First-principles data

crystal & space group & system & method & result \\
\hline
CdMgTe$_{2}$ & I$\bar{4}$2d & temperature: 300 & Boltzmann equation in r2SCAN+rVV10 & mean lattice thermal conductivity at 300 K by the Boltzmann equation in r2SCAN 4.53 W/(m K); lattice thermal conductivity in its worst direction at 300 K by the Boltzmann equation in r2SCAN 4.53 W/(m K); ratio of the best direction's lattice thermal conductivity to the worst's at 300 K by the Boltzmann equation in r2SCAN 1.00; mean width of the phonons, as a share of their frequency, in r2SCAN with dispersion forces at 300 K 1.4 % \\
ZnAl2GeN4 & Pmn21 & temperature: 300 & Boltzmann equation in r2SCAN & mean lattice thermal conductivity at 300 K by the Boltzmann equation in r2SCAN 73.47 W/(m K); lattice thermal conductivity in r2SCAN at 300 K in the worst direction 65.55 W/(m K); ratio of the lattice thermal conductivity in r2SCAN at 300 K in the best direction to that in the worst 1.19; mean width of the phonons, as a share of their frequency, in r2SCAN at 300 K 0.4 %; share of the lattice thermal conductivity that is tunnelling between modes at 300 K by the Boltzmann equation in r2SCAN 0.21 % \\
Ge$_{2}$S$_{3}$ & C2 & temperature: 300 & Boltzmann equation in r2SCAN+D4 & mean lattice thermal conductivity at 300 K by the Boltzmann equation in r2SCAN 2.57 W/(m K); lattice thermal conductivity in its worst direction at 300 K by the Boltzmann equation in r2SCAN 1.08 W/(m K); ratio of the lattice thermal conductivity in r2SCAN with dispersion forces at 300 K in the best direction to that in the worst 3.22; mean width of the phonons, as a share of their frequency, in r2SCAN with dispersion forces at 300 K 1.3 %; share of the lattice thermal conductivity that is tunnelling between modes at 300 K by the Boltzmann equation in r2SCAN 3.00 % \\
Ca$_{3}$SrO$_{4}$ & C2/m & temperature: 300 & Boltzmann equation in r2SCAN & mean lattice thermal conductivity at 300 K by the Boltzmann equation in r2SCAN 7.82 W/(m K); lattice thermal conductivity in r2SCAN at 300 K in the worst direction 6.30 W/(m K); ratio of the best direction's lattice thermal conductivity to the worst's at 300 K by the Boltzmann equation in r2SCAN 1.56; mean width of the phonons, as a share of their frequency, at 300 K by the Boltzmann equation in r2SCAN 2.05 %; share of the lattice thermal conductivity that is tunnelling between modes at 300 K by the Boltzmann equation in r2SCAN 4.22 % \\